| formula | symmetry | theory | result |
|---|---|---|---|
| PbZnTi2O6 | #15 | r2SCAN | field gradient Vzz (Ti) -2.23 ×10²¹ V/m²; field gradient's asymmetry (Ti) 0.17; quadrupole coupling size (Ti) 13.3 MHz; highest NQR line (Ti) 2.84 MHz |
| Th2Zn17-type Th2Co17 | - | r2SCAN | field gradient Vzz (Th) 11.5 ×10²¹ V/m²; field gradient's asymmetry (Th) 0.00; quadrupole coupling size (Th) 867 MHz; highest NQR line (Th) 260 MHz |
| Rb4InBr5 | #79 | r2SCAN+rVV10 | field gradient Vzz (Rb) -1.05 ×10²¹ V/m²; field gradient's asymmetry (Rb) 0.98; quadrupole coupling size (Rb) 3.38 MHz; highest NQR line (Rb) 1.94 MHz; field gradient Vzz (In) -6.36 ×10²¹ V/m²; field gradient's asymmetry (In) 0.00 |
| CaCrP2O7 | #2 | r2SCAN+U | field gradient Vzz (Ca) 2.89 ×10²¹ V/m²; field gradient's asymmetry (Ca) 0.42; quadrupole coupling size (Ca) 2.85 MHz; highest NQR line (Ca) 0.600 MHz; field gradient Vzz (Cr) -2.37 ×10²¹ V/m²; field gradient's asymmetry (Cr) 0.65 |
| PaUS4 | #141 | r2SCAN | field gradient Vzz (S) -1.13 ×10²¹ V/m²; field gradient's asymmetry (S) 1; quadrupole coupling size (S) 1.90 MHz; highest NQR line (S) 1.10 MHz |
| LaNiGa2 | #65 | r2SCAN | field gradient Vzz (La) 4.22 ×10²¹ V/m²; field gradient's asymmetry (La) 0.16; quadrupole coupling size (La) 21.0 MHz; highest NQR line (La) 4.50 MHz; field gradient Vzz (Ni) -3.35 ×10²¹ V/m²; field gradient's asymmetry (Ni) 0.19 |
| La6NiGa2 | #189 | r2SCAN | field gradient Vzz (Ni) 7.12 ×10²¹ V/m²; field gradient's asymmetry (Ni) 0.00; quadrupole coupling size (Ni) 27.9 MHz; highest NQR line (Ni) 13.9 MHz; field gradient Vzz (Ga) 5.96 ×10²¹ V/m²; field gradient's asymmetry (Ga) 0.00 |
| InSb(P2O7)2 | #33 | r2SCAN | field gradient Vzz (In) -4.15 ×10²¹ V/m²; field gradient's asymmetry (In) 0.77; quadrupole coupling size (In) 77.4 MHz; highest NQR line (In) 12.3 MHz; field gradient Vzz (Sb) 3.47 ×10²¹ V/m²; field gradient's asymmetry (Sb) 0.29 |
| Y2GaSe | #166 | r2SCAN | field gradient Vzz (Y) 0.07 ×10²¹ V/m²; field gradient's asymmetry (Y) 0.00; field gradient Vzz (Ga) -12.2 ×10²¹ V/m²; field gradient's asymmetry (Ga) 0.00; quadrupole coupling size (Ga) 50.4 MHz; highest NQR line (Ga) 25.2 MHz |
| Ti7NiC5 | Cmcm | r2SCAN | field gradient Vzz (Ni) -7.62 ×10²¹ V/m²; field gradient's asymmetry (Ni) 0.07; quadrupole coupling size (Ni) 29.8 MHz; highest NQR line (Ni) 14.9 MHz |
| GaCrTiO6 | #102 | r2SCAN+U | field gradient Vzz (Ga) 2.20 ×10²¹ V/m²; field gradient's asymmetry (Ga) 0.96; quadrupole coupling size (Ga) 9.08 MHz; highest NQR line (Ga) 5.19 MHz; field gradient Vzz (Cr) 5.61 ×10²¹ V/m²; field gradient's asymmetry (Cr) 0.12 |
| La6Ge2Se3S | #12 | r2SCAN+rVV10 | field gradient Vzz (Ge) -0.68 ×10²¹ V/m²; field gradient's asymmetry (Ge) 0.78; quadrupole coupling size (Ge) 3.21 MHz; highest NQR line (Ge) 0.507 MHz; field gradient Vzz (S) -1.17 ×10²¹ V/m²; field gradient's asymmetry (S) 0.29 |
| Zr6BP2 | #189 | r2SCAN | field gradient Vzz (B) -0.84 ×10²¹ V/m²; field gradient's asymmetry (B) 0.00; quadrupole coupling size (B) 0.824 MHz; highest NQR line (B) 0.412 MHz; field gradient Vzz (P) -0.04 ×10²¹ V/m²; field gradient's asymmetry (P) 0.00 |
| Sc4Ru3Ag | #123 | r2SCAN | field gradient Vzz (Sc) -1.14 ×10²¹ V/m²; field gradient's asymmetry (Sc) 0.94; quadrupole coupling size (Sc) 6.05 MHz; highest NQR line (Sc) 1.17 MHz; field gradient Vzz (Ag) 1.48 ×10²¹ V/m²; field gradient's asymmetry (Ag) 0.00 |
| Ba2LaRh9 | #166 | r2SCAN | field gradient Vzz (Ba) -2.01 ×10²¹ V/m²; field gradient's asymmetry (Ba) 0.00; quadrupole coupling size (Ba) 11.5 MHz; highest NQR line (Ba) 5.73 MHz; field gradient Vzz (La) 11.6 ×10²¹ V/m²; field gradient's asymmetry (La) 0.00 |
| La4GaTe3 | #13 | r2SCAN+rVV10 | field gradient Vzz (Ga) 0.45 ×10²¹ V/m²; field gradient's asymmetry (Ga) 0.53; quadrupole coupling size (Ga) 1.88 MHz; highest NQR line (Ga) 0.982 MHz |